Calculated properties

At the r2SCAN meta-GGA level, Pr₂Ti₂O₅S₂ in #139 shows a shear modulus of 59 GPa and a Young's modulus (Y) of 155 GPa.
At the r2SCAN meta-GGA level, Ba₆AsH₆I₃ in #166 shows a calculated smallest direct gap of 1.58 eV.
According to r2SCAN meta-GGA, CsRh₃O₆ in #63 has a B0 of 61 GPa.
According to r2SCAN meta-GGA, V₃RuPd₄ in #47 has a calculated band gap of 0.00 eV.
According to r2SCAN meta-GGA, Ni5InS2 in I4/mmm has a volume of 14.9 Å^3/atom.
At the HSE06 hybrid DFT level, K(H₂S)(SeH) in #8 shows a formation energy from the elements of -0.45 eV/atom.
According to r2SCAN meta-GGA, the (001) surface of thallous tungstate (Tl₂WO₄) in #5 (remark: may be polar) has a surface formation energy of 0.34 J m-2.
According to r2SCAN+rVV10, AgIrS2 in R-3m has a shear modulus of 27 GPa and a Young's modulus (Y) of 76 GPa.
According to r2SCAN meta-GGA, rhombohedral samarium monoaluminate(11-20) surface has a surface formation energy of 1.57 J m-2.
At the r2SCAN meta-GGA level, the (001) surface of RuAl2 in Fddd shows a work function of 4.55 eV.
According to HSE06 hybrid DFT, CuPt-ordered Ga₀.₅Al₀.₅As has a calculated smallest direct gap of 1.77 eV and a calculated band-gap energy (incl. SOC) of 1.66 eV.
According to r2SCAN meta-GGA, Ca₅Pb₂O₈ in #71 has a density of 5.36 g/cm3, an energy relative to the most stable decomposition products of 74 meV atom⁻¹ and an atomization energy per atom of 5.07 eV/atom.
According to r2SCAN+rVV10, ordered Mg₀.₈Cd₀.₂Te in #82 has a formation energy from the elements of -0.93 eV/atom.
At the r2SCAN meta-GGA level, Zr4Tl4C3 in R-3m shows a formation energy from the elements of -0.61 eV/atom.
According to the study of doping limits (r2SCAN, against HSE06's band edges), ordered Ga₀.₅Al₀.₅Sb in #122 has a p-type pinning energy relative to the VBM of -0.65 eV and an n-type Fermi-level pinning position below the conduction band edge of 0.00 eV.
At the r2SCAN meta-GGA level, Ti₇In₂Ga₂B₈ in #187 shows a volume of 12.2 Å^3/atom.
According to r2SCAN+rVV10, RhPt₂ in #63 has a shear modulus of 99 GPa and a Young's modulus (Y) of 263 GPa.
According to r2SCAN meta-GGA, Ru₈Al₃Ge₄Si₃(001) surface in #129 has a r2SCAN-calculated adsorption energy E_ads for CO of -0.44 eV.
At the r2SCAN meta-GGA level, a V_Sn⁰ center in η-AuSn₄ in #68 (tin-rich environment) shows a formation energy E_f of 0.27 eV.
According to a search for surface states (r2SCAN), Al₃Si₂As₃ in #31 has a calculated intrusion of empty surface bands into the bulk gap of 0.27 eV, a calculated energy by which filled surface states extend into the bandgap of 0.01 eV and a calculated combined extension of occupied and unoccupied surface states into the gap of 0.28 eV.
According to r2SCAN meta-GGA, YOsIr(01-12) surface in #166 has a surface formation energy of 2.26 J m-2.
At the r2SCAN meta-GGA level, Lu2ZrO5 in Cmcm shows an electron polaron level below the CBM of 1.22 eV, a self-trapping energy EST for electrons of 0.21 eV and a depth of the small electron polaron state localised on zirconium of 1.22 eV.
At the r2SCAN meta-GGA level, PaCoC in #131 shows a maximum local moment m_max of 1.28 μ_B, a magnetization of 0.00 T, a modulus of the electron spin polarization P(EF) of 0.00 % and a FM stabilisation energy against the most favourable competing order of -29.6 meV per magnetic atom.
According to r2SCAN meta-GGA, Ti₆TaRu₇(4-3-11) surface in #148 has a surface formation energy of 3.03 J m-2.
At the r2SCAN+rVV10 level, InTaS₂ in #187 shows a net spin moment of 0.00 μB per atom.
At the r2SCAN meta-GGA level, ScZrMnAl₃ in #160 shows a volume of 17.6 Å^3/atom.
According to r2SCAN meta-GGA, RbW₃₀Mo₁₂Bi₄ in #123 has a calculated band gap of 0.00 eV.
At the r2SCAN meta-GGA level, MnCoPtSn in #131 shows a formation energy from the elements of -0.35 eV/atom.
According to r2SCAN meta-GGA, BaSrScGaSnO₃(101) surface in #129 has a work function of 2.78 eV.
According to r2SCAN meta-GGA, ZnScAlO₄ in #160 has a B0 of 192 GPa.
At the r2SCAN meta-GGA level, HoIr₂P₂ in #139 shows a formation energy from the elements of -0.96 eV/atom.
According to r2SCAN meta-GGA, D03 Ta₃W has a B0 of 229 GPa.